* Be4Se3O (space group P-43m): PBEsol (remark: without LO-TO splitting) highest zone-center phonon frequency 646 cm-1
* Y3ZnGa3Ge2 (space group P-62m): PBEsol (remark: without LO-TO splitting) highest zone-center phonon frequency 211 cm-1
* Ti2Ag (space group I4/mmm), +2% uniaxial strain parallel to [100]: PBEsol (remark: without LO-TO splitting) highest zone-center phonon frequency 298 cm-1
* SrMg2H6 (space group P4/mmm): optB86b-vdW (remark: without LO-TO splitting) highest zone-center phonon frequency 1772 cm-1